Simulation summary

Crystal	Symmetry	Method	Result
Zr5Ge3	P6_3/mcm, hexagonal	r²SCAN	product of λ and the phonons' mean square energy in r2SCAN, with any correction for spin-orbit coupling 107 meV²; logarithmic mean energy of the phonons that couple in r2SCAN, with any correction for spin-orbit coupling 18.0 meV
Ca6AgIn2	P4_2/mnm, tetragonal	r²SCAN	product of λ and the phonons' mean square energy in r2SCAN, with any correction for spin-orbit coupling 23 meV²; logarithmic mean energy of the phonons that couple in r2SCAN, with any correction for spin-orbit coupling 10.4 meV; thermodynamic critical field at 0 K 0 mT
1T-cobalt ditelluride	-	Eliashberg theory (on r²SCAN's linear response, with PBEsol's spin-orbit correction)	product of λ and the phonons' mean square energy in r2SCAN, with any correction for spin-orbit coupling 120 meV²; logarithmic mean energy of the phonons that couple in r2SCAN, with any correction for spin-orbit coupling 11.1 meV
Sc3O2S2	P-6m2, hexagonal	r²SCAN	product of λ and the phonons' mean square energy in r2SCAN, with any correction for spin-orbit coupling 464 meV²; logarithmic mean energy of the phonons that couple 30.8 meV